1. MnLa₆Sb₁₅ (Imm2, orthorhombic): r2SCAN+rVV10 total magnetic moment per atom 0.17 Bohr magnetons per atom